DFT results

HSE06 gives Cu2ZnSiS2Se2 in Fmm2 (at 4 GPa) a volume per atom of 18.9 A^3/atom.
r2SCAN gives tetragonal Mn$_3$Co$_4$Ge in I4/mmm (+0.8% isotropic strain within the (100) plane) a frequency of the lowest Γ-point optical mode (negative values denote imaginary frequencies) of 173.7 1/cm.
HSE12 predicts that rhombohedral Ti$_2$V$_3$Cu in R$\bar{3}$m has a calculated VBM–CBM gap of 0.00 eV.
EAM (force field) predicts that hexagonal Ti$_2$CuAg$_3$ in P$\bar{6}$m2 has a VRH shear modulus G of 28.27 GPa, a Young's modulus E in the Hill approximation of 78.45 GPa, a highest zone-center phonon frequency of the computed cell of 293.8 1/cm, a mixing enthalpy with respect to P6/mmm TiCu$_2$ and P6/mmm TiAg$_2$ of 25.42 meV per atom, a Hill-averaged Poisson ratio of 0.387 and an isotropic aggregate V$_P$ of 4.422 km s⁻¹.
PBEsol0 predicts that FrAg4Br5 in Immm has a calculated VBM–CBM gap of 2.33 eV.
HSE06 predicts that monoclinic FrAgCu$_2$TeSe in C2/m (periodic 2/2 multilayer) has a calculated VBM–CBM gap of 2.39 eV.
r2SCAN predicts that orthorhombic Nb$_4$Mo$_3$Ru in Pmmm has a frequency of the lowest Γ-point optical mode (negative values denote imaginary frequencies) of 99.58 1/cm.
PET-OMat-S (machine-learned potential) gives tetragonal SrPtTe in I4$_1$md a C44 of 12.54 GPa, a Hill-averaged Poisson ratio of 0.359, an isotropic aggregate V$_P$ of 3.196 km s⁻¹, a polycrystalline shear wave velocity of 1.498 km s⁻¹ and an elastic Debye temperature θ$_D$ of 166.2 K.
PBEsol predicts that tetragonal Sb$_4$AlNAs$_4$ in I$\bar{4}$ (+1% [110] uniaxial strain) has a volume per atom of 23.7 A^3/atom.
optB88-vdW gives monoclinic ZrTaV$_{10}$ in C2/m (remark: doubtful: it includes the strain energy of another functional's geometry) a ΔH$_f$ of 0.08 eV atom⁻¹.
r2SCAN predicts that Pd5PtGe3 in Amm2 has a ΔH$_f$ of -0.52 eV atom⁻¹.
r²SCAN+rVV10 gives RuCuAl2 in Cmme a near-Fermi-level density of states (DOS, window half-width ≈ 0.2 eV) of 0.459 states/eV per atom.
OFR2 gives tetragonal Pd$_3$NiZn$_2$ in P4/mmm a magnetic moment per atom of 0.14 μB/atom.
MACE-MPA-0 (machine-learned potential) predicts that trigonal PdAu$_2$Cu$_9$ in P$\bar{3}$m1 has a frequency of the lowest Γ-point optical mode (negative values denote imaginary frequencies) of 64.65 1/cm.
PBEsol+DMFT predicts that Pt2Mo-type MoNi$_2$ has a maximum long-time d-shell magnetic moment in the paramagnetic phase of 0.086 μ_B, a largest instantaneous d-shell magnetic moment of 1.776 μ_B and a mass enhancement m*/m of 1.299.
PBEsol gives hexagonal ZrO (remark: without LO-TO splitting) a highest optical phonon frequency at Γ of 534 1/cm.
mBJ gives Cl4InK2Rb in No. 10 (remark: doubtful) an average electron effective mass of 2.06 mₑ.
HSE06 gives tetragonal TiV$_2$ in I4/mmm (remark: without LO-TO splitting) a highest optical phonon frequency at Γ of 336 1/cm.
PBEsol gives trigonal Al$_3$NAs$_2$ in P3m1 a frequency of the lowest Γ-point optical mode (negative values denote imaginary frequencies) of 59.64 1/cm.
PBEsol predicts that rhombohedral Ag$_6$As$_2$O$_6$SeS in R3 has a frequency of the lowest Γ-point optical mode (negative values denote imaginary frequencies) of 16.90 1/cm.
r2SCAN gives tetragonal SrIrNiP$_2$ in I$\bar{4}$m2 a volume per atom of 17.9 A^3/atom.
HSE06 predicts that monoclinic BaZrAsPO$_8$ in Cm has a calculated VBM–CBM gap of 5.97 eV.
HISS gives trigonal CsYHgBr$_6$ in P312 (at a pressure of 1 GPa) a calculated smallest valence-to-conduction band gap at the same k-point of 3.624 eV.
PBEsol gives monoclinic Nb$_6$V in C2/m a compression modulus of 182 GPa.
HSE06 gives LaIrGe3 in I4mm a frequency of the lowest Γ-point optical mode (negative values denote imaginary frequencies) of 97.24 1/cm.
HSE06 gives rhombohedral LaScSe$_2$ in R3m (in the YScSe$_2$ lattice) a calculated VBM–CBM gap of 0.00 eV.
r²SCAN+rVV10 predicts that monoclinic CdGeBr$_4$ in C2/m has a cell parameter a of 14.38 angstrom, a length of lattice vector b of 3.984 angstrom, a c-axis lattice parameter of 6.924 angstrom, a crystallographic density D$_x$ of 4.820 g/cm3, an average nearest-neighbour interatomic distance of 2.790 angstrom and an average distance from Ge to its 6 nearest neighbors of 2.812 angstrom.
PET-OMat-S (machine-learned potential) gives hexagonal ZrPtNiGa in P$\bar{6}$m2 a ΔH$_f$ of -0.79 eV atom⁻¹.
MS1 predicts that WAl in Fd-3m has a ΔH$_f$ of -0.05 eV atom⁻¹.
PBEsol gives tetragonal ScCoNiB$_2$ in I$\bar{4}$m2 a resistivity ρ at 300 K of 8.6 μΩ·cm.
HSE06 gives BeMg4Se5 in I-4 a calculated VBM–CBM gap of 3.75 eV.
LDA gives trigonal Mg$_2$SeBr$_2$ in P$\bar{3}$m1 a calculated VBM–CBM gap of 2.84 eV.